According to DFT-PBEsol, Al3P2As (P3m1) (-2.4% biaxial strain in the (0001) plane) has a unit cell dimension a of 3.823 Å, a c lattice constant of 9.728 Å, a density ρ of 2.937 g/cm^3, an avg. NN distance rNN of 2.361 Å, a shortest As–X distance (X in the first shell) of 2.394 Å and a longest center-to-vertex distance in the As coordination polyhedron of 2.447 Å.
According to DFT-PBE, barium titanium tin oxide (Ba₂TiSnO₆) (P4/mmm) (uniaxially strained by +2.4% along [001]) has a unit cell dimension a of 4.085 Å, a c lattice constant of 8.378 Å, a density ρ of 6.380 g/cm^3, an avg. NN distance rNN of 2.201 Å, a shortest O–X distance (X in the first shell) of 2.013 Å and a longest center-to-vertex distance in the O coordination polyhedron of 2.176 Å.